{"compound": "MgAl2O4 spinel", "space_group": "Fd-3m", "system": "Ag on Al's site", "method": "DD-RSH-CAM", "remark": "this charge state isn't settled", "nearest-neighbour Ag–O distance, charge state +2 [Å]": 1.95, "distance of the Ag atom from the lattice site, charge +2 [Å]": 0.00, "nearest-neighbour Ag–O distance, charge state +1 [Å]": 1.97, "distance of the Ag atom from the lattice site, charge +1 [Å]": 0.00, "nearest-neighbour Ag–O distance, charge state 0 [Å]": 2.10, "distance of the Ag atom from the lattice site, charge 0 [Å]": 0.00}
{"compound": "ferroelectric LiTaO3", "space_group": "R3c", "system": "interstitial Ag", "method": "r2SCAN", "nearest-neighbour Ag–O distance, charge state 0 [Å]": 2.16}
{"compound": "Al₅O₁₂Y₃ garnet", "system": "Ag interstitial defect", "method": "DD-RSH-CAM", "remark": "the guest may have taken a host atom's site; this charge state isn't settled", "nearest-neighbour Ag–O distance, charge state -1 [Å]": 2.36}
{"compound": "rhombohedral LiNbO₃", "space_group": "No. 161", "system": "Ag atom occupying a Nb lattice site", "method": "HSE06", "nearest-neighbour Ag–O distance, charge state -2 [Å]": 2.09, "distance of the Ag atom from the lattice site, charge -2 [Å]": 0.10, "nearest-neighbour Ag–O distance, charge state -3 [Å]": 2.10, "distance of the Ag atom from the lattice site, charge -3 [Å]": 0.07, "nearest-neighbour Ag–O distance, charge state -4 [Å]": 2.21, "distance of the Ag atom from the lattice site, charge -4 [Å]": 0.09}